First-principles data

According to ωB97M-V/SMD//B3LYP-D4 with 12 explicit outer waters, the aqueous half-reaction [TiOF(H2O)4]⁺ + e⁻ ⇌ [TiF(OH)2(H2O)3] (remark: the method's mean absolute error on like measurements is 0.19 V) has a standard reduction potential vs. SHE of -0.30 V.
At the r2SCAN-D4/SMD//B3LYP-D4 with no outer waters and a literature proton hydration energy level, the aqueous half-reaction [WO2Cl2(OH)2]²⁻ + e⁻ ⇌ [WO3Cl2]³⁻ + H2O (remark: the same calculation in ωB97M-V/SMD missed its lab check; the method's mean absolute error on like measurements is 0.26 V) shows a standard reduction potential vs. SHE of -2.69 V.
At the LC-ωPBE-D3(BJ)/SMD//B3LYP-D4 with no outer waters level, the combined e⁻ and H⁺ addition to [TiF(OH)(H₂O)₄]²⁺ forming [TiF(H₂O)₅]²⁺ in aqueous solution (remark: the same calculation in ωB97M-V/SMD missed its lab check; the method's mean absolute error on like measurements is 0.44 V) shows a standard reduction potential vs. SHE of 0.80 V.
According to r2SCAN-D4/SMD//B3LYP-D4 with no outer waters and a literature proton hydration energy, the aqueous half-reaction [WO2Cl2(H2O)2] + e⁻ ⇌ [WOCl2(OH)2(H2O)]⁻ (remark: the same calculation in ωB97M-V/SMD missed its lab check; the method's mean absolute error on like measurements is 0.26 V) has a standard reduction potential vs. SHE of -0.27 V.
According to ωB97M-V/SMD//B3LYP-D4 with no outer waters and a literature proton hydration energy, the aqueous half-reaction [Ce(C6H5O7)(H2O)5]⁺ + H2O + e⁻ ⇌ [Ce(C6H5O7)(H2O)6] (ligand, in any protonation state: citrate) (remark: this method missed its lab check; the method's mean absolute error on like measurements is 0.49 V) has a standard reduction potential vs. SHE of 1.57 V.
According to ωB97M-V/SMD//B3LYP-D4 with no outer waters and a literature proton hydration energy, the single-electron reduction [WOF₃(OH)(H₂O)] → [WOF₃(OH)(H₂O)]⁻ in aqueous solution (remark: this method missed its lab check; the method's mean absolute error on like measurements is 0.49 V) has a standard reduction potential vs. SHE of -0.11 V.